DFT results

When Ag5 Al7 Ca1 (space group Imm2, No. 44) is calculated with r²SCAN, the stiffness matrix element C$_{44}$ is 47.2 GPa, the stiffness matrix element C$_{55}$ is 52.9 GPa and the stiffness matrix element C$_{66}$ is 51.3 GPa.